First-principles data

compound & symmetry & theory & remark & total-energy difference E − E_P4/nmm [meV/atom] \\
\hline
tungsten(VI) sulfide & Pm-3m & rVV10 & doubtful: it includes the strain energy of another functional's geometry & 84.38 \\
cubic YOF & F-43m & WC & doubtful: it includes the strain energy of another functional's geometry & 36.70 \\
iron monoselenide & Fm-3m & LDA & not the ground state; doubtful: it includes the strain energy of another functional's geometry & 466.4 \\
rock-salt silver monoiodide & - & PBE+D3(BJ) & - & 9.23 \\
copper monoxide & P63mc & LDA+U & doubtful: it includes the strain energy of another functional's geometry & 50.01 \\
ordered CdSe0.5Te0.5 & R-3m & LDA & doubtful: it includes the strain energy of another functional's geometry & -6.28 \\
bismuthyl fluoride & Pbcm & PBEsol & - & -3.06 \\
tetragonal WO3 & P4/ncc & PET-OMat-S (machine-learned potential) & - & 0.00 \\
CuNi & P-6m2 & EAM (force field) & - & -28.49 \\
ordered PbS0.5Se0.5 & P4mm & WC & doubtful: it includes the strain energy of another functional's geometry & 3.06 \\